DFT results

triclinic Ba1 In16 O40 Sr15 (space group P1) was studied in r²SCANh, where its formation enthalpy equals -2.4 eV atom⁻¹. the (20-25) rhombohedral Al3 Fe1 Lu2 surface (space group R-3m) was studied in DFT-r2SCAN, where its E_vac − EF equals 3.5 eV. Within DFT-r2SCAN, the (11-20) rhombohedral Cu1 La2 Rh3 surface (space group R-3m) is found to have a surface energy σ of 1.3 J/m^2. orthorhombic C1 Ge2 V4 (space group Pbam) was studied in DFT-r2SCAN, where its cell volume per atom equals 13 Å^3/atom.